Computed values

Crystal & Case & Theory & Remark & Length of the new C-Zr bond in the product [Å] \\
\hline
amorphous ZrF4 & ligand transfer F* + Si(CH3)4 → CH3* + SiF(CH3)3, which hands CH3 to a top Zr atom (originally bonded to 6 F), 1.39 nm² cell & r²SCAN+rVV10 & one site of one small amorphous model & 2.18 \\